Experimentally, SiC (3C, F-43m) has an electron affinity of 4 eV. Experimentally, SiC (cubic, F-43m) has an ionisation energy of 7 eV (photoemission threshold).
Task: estimate the r2SCAN+rVV10 result for 3C-SiC(110).
Answer: semilocal electron affinity 4.56 eV and semilocal ionisation energy 6.23 eV

Task: estimate the r2SCAN+rVV10 result for the (111) surface of NaBa2IO6 (Fm-3m).
Answer: semilocal electron affinity 0.82 eV and semilocal ionisation energy 4.18 eV

Task: estimate the r2SCAN+rVV10 result for the (130) surface of BaSbO2Cl (Cmcm) (remark: about 0.8 eV more on a face of like energy).
Answer: semilocal electron affinity 1.81 eV and semilocal ionisation energy 5.14 eV

Task: estimate the r2SCAN+rVV10 result for the (001) surface of SrAlSiN3 (P21) (remark: about 0.3 eV more on a face of like energy).
Answer: semilocal electron affinity -0.64 eV and semilocal ionisation energy 3.22 eV

Task: estimate the r2SCAN+rVV10 result for SrGeSe₂(110) (Pmc2₁) (remark: about 0.4 eV more on a face of like energy).
Answer: semilocal electron affinity 3.46 eV and semilocal ionisation energy 4.35 eV

Q: What does r2SCAN+rVV10 give for the (001) surface of AgAl3As2Se2 (P-4m2)?
A: The semilocal electron affinity is 3.40 eV and the semilocal ionisation energy is 5.06 eV.

Task: estimate the r2SCAN meta-GGA result for Lu₂MoO₆(110) (C2/c) (remark: about 1.5 eV less on a face of like energy).
Answer: semilocal electron affinity 5.89 eV and semilocal ionisation energy 8.18 eV

Task: estimate the r2SCAN meta-GGA result for a (0001) slab of ecandrewsite (ZnTiO₃).
Answer: semilocal electron affinity 3.09 eV and semilocal ionisation energy 6.58 eV